Ga4AlAs5 in Cm, +2% axial strain in the [010] direction / GFN1-xTB (tight binding) / energy relative to the unstrained cell 2.058 meV/atom / uniaxial stress, positive in tension 1.405 GPa
MgHgS2 in R3m, -2.4% uniaxial strain along [11-20], other dimensions held / LDA / energy relative to the unstrained cell 4.160 meV/atom / uniaxial stress, positive in tension -2.307 GPa
Sn2SSe in R-3m, -2% biaxial strain in the (10-10) plane / TPSS / energy relative to the unstrained cell 5.050 meV/atom / mean in-plane stress, positive in tension -1.509 GPa
MgCd3Zn2O6 in P3m1, +3.38% [11-20]/[1-100] shear strain / PBE / energy relative to the unstrained cell 1.411 meV/atom / shear stress 0.922 GPa
MoTiS4 in P-3m1, (0001)-plane biaxial strain: +1.5% / PBE+D3(BJ) / energy relative to the unstrained cell 5.346 meV/atom / mean in-plane stress, positive in tension 3.460 GPa
Ba2ZrTiO6 in P4/mmm, +0.75% axial strain in the [110] direction / rigid-ion Morse (force field) / energy relative to the unstrained cell 0.591 meV/atom / uniaxial stress, positive in tension 1.819 GPa
W2MoGeSi5 in Cm, (001)-plane biaxial strain: +2% / PET-OMAD-S (machine-learned potential) / energy relative to the unstrained cell 16.54 meV/atom / mean in-plane stress, positive in tension 9.289 GPa
MgZnGaAl3O8 in R3m, (0001) biaxial strain, ε_∥ = +1.6%, ε_⊥ = 0 / PET-OMat-S (machine-learned potential) / energy relative to the unstrained cell 6.714 meV/atom / mean in-plane stress, positive in tension 6.478 GPa
Ag3CuIn8 in C222, -2.4% uniaxial strain along [100] / PBE (remark: doubtful) / energy relative to the unstrained cell 1.211 meV/atom
Cs2Pb2Br3Cl3 in R-3m, (0001)-plane biaxial strain: +1% / SevenNet-0 (machine-learned potential) / energy relative to the unstrained cell 0.561 meV/atom / mean in-plane stress, positive in tension 0.219 GPa
BiSbSe3 in R3m, -1.5% axial strain in the [11-20] direction / MACE-MPA-0+D3(BJ) (machine-learned potential) / energy relative to the unstrained cell 0.837 meV/atom / uniaxial stress, positive in tension -0.664 GPa
Mo4S5Se3 in Pm, -2.4% biaxial strain in the (001) plane, other dimensions held / PBE+D3(BJ) / energy relative to the unstrained cell 18.63 meV/atom / mean in-plane stress, positive in tension -6.904 GPa